Calculated properties

amorphous In-Ga-O with In:Ga = 3:1, O atom (bonded to 4 In; 2.98 Å from the defect) at interstitial H (charge -1; as a hydroxyl; nearest metals In at 2.5 Å, Ga at 2.7 Å, In at 2.8 Å, In at 2.8 Å and In at 3.1 Å) by DFT (r2SCAN) (remark: not checked against measurements; a learned potential made the glass; metals trap two of the electrons, and in HSE06 such forms are almost never as stable as charge +1; without the cell's charged background, about 0.2 eV higher per unit of positive charge; with the core hole its sign may differ) => initial-state contribution to the O 1s binding energy shift from the average over O atoms in the defect-free film -0.38 eV, initial-state contribution to the O 1s binding energy shift, referenced to the same atom with no defect present -0.04 eV
amorphous indium gallium zinc oxide with an atomic ratio of In:Ga:Zn = 3:1:1, O atom (bonded to 2 In and 1 Ga; 3.16 Å from the defect) at an O vacancy holding one H (charge +1; as H on metal; the missing O was bonded to 2 In and 2 Zn; nearest metals Zn at 1.9 Å, Zn at 1.9 Å, In at 2.1 Å, In at 2.5 Å and Zn at 3.7 Å) by DFT (r2SCAN) (remark: not checked against measurements; a learned potential made the glass; without the cell's charged background, about 0.2 eV higher per unit of positive charge; with the core hole its sign may differ) => initial-state contribution to the O 1s binding energy shift from the average over O atoms in the defect-free film 0.50 eV, initial-state contribution to the O 1s binding energy shift, referenced to the same atom with no defect present 0.28 eV